Calculated properties

* Zr2O3(TeO3) (P2_1, monoclinic): r2SCAN meta-GGA (remark: without LO-TO splitting) top zone-centre optical mode 763 cm^-1
* Ca5Mg4V6O24 (I4_122, tetragonal): HSE06 hybrid DFT (remark: without LO-TO splitting) top zone-centre optical mode 971 cm^-1